Computed values

We ran SevenNet-0 (machine-learned potential) on MgCdZn2O4 (Pm) and found that its ΔH_f is -1.64 eV atom⁻¹.

When FeSi-type cobalt monogermanide is calculated with SCAN (remark: doubtful: it includes the strain energy of another functional's geometry), the ΔH_f is -0.16 eV atom⁻¹.

When LiTaO3 (P4/mbm) is calculated with DFT-LDA, the ΔH_f is -2.96 eV atom⁻¹. In the lab, LiTaO3 (hexagonal, R3c) shows a formation enthalpy of -1419.2 kJ/mol (298 K).

We ran WC on CdZn3Se4 (P-43m) and found that its ΔH_f is -0.58 eV atom⁻¹.